Simulation summary

Calculations on LaScNi₂Ga₂ (101̄0) (P3̄m1) (film thickness 11.0 Å) with r2SCAN+rVV10 yield a DOS within ~0.2 eV of EF of 0.803 states/eV per atom.

With DFT-r2SCAN, we obtain for YCo₂Si₂ (100) (I4/mmm) (film thickness 7.7 Å) a DOS within ~0.2 eV of EF of 0.773 states/eV per atom.